Calculations on trigonal RaCd₂P₂ (space group P3̄m1, No. 164) with r²SCAN+rVV10 yield a bulk modulus of 57 GPa.
Calculations on half-Heusler TiNiSb with DFT (r2SCAN) yield a bulk modulus of 132 GPa.
Calculations on cubic nickel nitride (space group Pm3̄m, No. 221) with DFT (r2SCAN) yield a bulk modulus of 180 GPa.
With DFT (r2SCAN), we obtain for orthorhombic La₃Ni₂Cu₃ (space group Cmcm, No. 63) a bulk modulus of 67 GPa.
With DFT (r2SCAN), we obtain for CaAgPO4 (space group Cmcm) a bulk modulus of 103 GPa.
With DFT (r2SCAN), we obtain for TaV5C4 (space group C2/m) a bulk modulus of 244 GPa.
Calculations on cubic Ca₃AsBr₃ (space group Pm3̄m, No. 221) with DFT (r2SCAN) yield a bulk modulus of 38 GPa.
Calculations on monoclinic GaV₃O₈ (space group Cm, No. 8) with r²SCAN+U yield a bulk modulus of 149 GPa.
With DFT (r2SCAN), we obtain for monoclinic CeY₄S₇ (space group Cm, No. 8) a bulk modulus of 78 GPa.
With DFT (r2SCAN), we obtain for orthorhombic Hf₄BN₂ (space group Imma, No. 74) a bulk modulus of 201 GPa.
Calculations on Ti₃SnC₂ MAX phase with DFT (r2SCAN) yield a bulk modulus of 170 GPa.
With DFT (r2SCAN), we obtain for rhombohedral Mo₂Ni₃Ge (space group R3̄m, No. 166) a bulk modulus of 253 GPa.
With DFT (r2SCAN), we obtain for Na4Al3Si3O12(OCN) (space group Ccc2) a bulk modulus of 62 GPa.
Calculations on Rb2AsS3 (space group C2/m) with DFT (r2SCAN) yield a bulk modulus of 15 GPa.
Calculations on orthorhombic Sc₂ZrN₃ (space group Immm, No. 71) with DFT (r2SCAN) yield a bulk modulus of 231 GPa.
With r²SCAN+U, we obtain for monoclinic TlV₄O₈ (space group Cm, No. 8) a bulk modulus of 155 GPa.
Calculations on orthorhombic Mn₂FeB₂ (space group Cmmm, No. 65) with DFT (r2SCAN) yield a bulk modulus of 212 GPa.
With r²SCAN+rVV10, we obtain for triclinic CsHS₂O₇ (space group P1̄, No. 2) a bulk modulus of 17 GPa.
With DFT (r2SCAN), we obtain for PbSiO4 (space group I-4) a bulk modulus of 20 GPa.
Calculations on hexagonal LiSiB (space group P6₃mc, No. 186) with DFT (r2SCAN) yield a bulk modulus of 119 GPa.
With DFT (r2SCAN), we obtain for rhombohedral Fe₉Ga (space group R3̄m, No. 166) a bulk modulus of 173 GPa.
With DFT (r2SCAN), we obtain for MgCo2O4 (space group Fd-3m) a bulk modulus of 215 GPa.
Calculations on orthorhombic Cu₇Ag (space group Pmmm, No. 47) with DFT (r2SCAN) yield a bulk modulus of 151 GPa.
With DFT (r2SCAN), we obtain for cubic Ta₂MoTc (space group Fm3̄m, No. 225) a bulk modulus of 257 GPa.
Calculations on orthorhombic Sr₂PtH₆ (space group Cmce, No. 64) with DFT (r2SCAN) yield a bulk modulus of 47 GPa.
Calculations on triclinic CsSb₂S₄ (space group P1̄, No. 2) with DFT (r2SCAN) yield a bulk modulus of 14 GPa.
Calculations on rhombohedral lithium tin trichloride (space group R3c, No. 161) with r²SCAN+rVV10 yield a bulk modulus of 16 GPa.
Calculations on rhombohedral MgMnTi₂O₆ (space group R3, No. 146) with DFT (r2SCAN) yield a bulk modulus of 177 GPa.
Calculations on triclinic Na₄VO₄ (space group P1̄, No. 2) with DFT (r2SCAN) yield a bulk modulus of 57 GPa.
Calculations on orthorhombic MgAl₂SiN₄ (space group Pmn2₁, No. 31) with r²SCAN+rVV10 yield a bulk modulus of 201 GPa.
Calculations on orthorhombic Ta₃GaC (space group Cmcm, No. 63) with DFT (r2SCAN) yield a bulk modulus of 234 GPa.
With r²SCAN+U, we obtain for monoclinic TaMoO₅ (space group C2/c, No. 15) a bulk modulus of 206 GPa.